Compound	System	Method	Remark	Energy relative to 0.5 perovskite BaTiO3 + 0.5 perovskite KNbO3 [meV per formula unit]
perovskite BaTiO$_{3}$:K,Nb with 4 K_Ba and 4 Nb_Ti per 8 formula units	disorder modeled by one quasirandom supercell at zero stress	DFT-LDA	not checked against measurements	53.6